| Compound | Method | Remark | Barrier height from the separately adsorbed reactants [eV] |
|---|---|---|---|
| RuCl4* + Si(CH3)3* → RuCl3* + SiCl(CH3)3* on Ru(0001) | optB88-vdW//rev-vdW-DF2 | the same calculation in rev-vdW-DF2 missed its lab check; close to its periodic image, so may depend on the cell's size; the barrier may be too low, as DFT didn't follow the whole path; only an estimate, as no saddle converged | 2.35 |
| reaction MoCl* + H* → Mo* + HCl* on Mo(321) | rev-vdW-DF2 | this method missed its lab check; probably too high; only an estimate, as no saddle converged; the top lies below the separated reactants or products | 2.34 |